Computed values

Formula  Symmetry  Theory  Remark  Result
SrCd2Sb2  P-3m1  r²SCAN, averaged at 300 K  -  average hole effective mass 0.30 mₑ
Ca2MgTl3  P4/mmm  DFT (PBE)  -  average volume per atom 28 A^3/atom
Sc2(CN2)3  P6_322  r²SCAN, of the electrons alone, at long wavelengths  -  refr. index 2.082; birefringence Δn 0.724
Li2NiZnGa2  P-3m1  DFT (r2SCAN)  -  shear modulus μ 48 GPa; modulus of elasticity 120 GPa
SrMgTl2  Fm-3m  DFT (PBEsol)  -  E_f -0.3 eV/atom
Pb4HgTe5  P3m1  r²SCAN+rVV10  -  E_f -0.4 eV/atom
TiGaAl2  I4/mmm  r²SCAN+rVV10  -  E_f -0.4 eV/atom
DyPdSn  Pnma  DFT (r2SCAN)  4f moments left out  magnetic moment per atom 0.0 Bohr magnetons per atom